formula	symmetry	system	theory	r2SCAN energy change on adsorption of CO<sub>2</sub> without dissociation [eV]
ordered Li<sub>3</sub>Rh<sub>2</sub>Pt<sub>4</sub>Ge<sub>1.5</sub>Si<sub>1.5</sub>	P-3m1	(0001) facet	r2SCAN	-2.09
Rh<sub>11</sub>PdIn<sub>20</sub>Ga<sub>4</sub>Te<sub>4</sub>	Amm2	(301) facet	r2SCAN	-0.19
Cs<sub>4</sub>Bi<sub>2</sub>S	C2/m	(20-1) facet	r2SCAN	-0.73
Pd5B	P21/c	(010) surface	r2SCAN	-0.21
In<sub>5</sub>Te	Cm	(20-1) facet	r2SCAN	-0.09
Pd<sub>16</sub>B<sub>3</sub>	C2/c	(001) facet	r2SCAN	-0.22
In5Se	C2/m	(20-1) surface	r2SCAN	-0.12
antiperovskite Fe<sub>3</sub>InN	-	(100) facet	r2SCAN	-0.26
zinc-blende InBi	-	(110) facet	r2SCAN	-0.14
LiNi<sub>5</sub>Sn<sub>3</sub>	P3m1	(0001) facet	r2SCAN	-0.09
MgCr<sub>5</sub>S<sub>8</sub>	I-4m2	(110) facet	r2SCAN	-0.34
Rh<sub>3</sub>SnBi	Pnma	(001) facet	r2SCAN	-0.18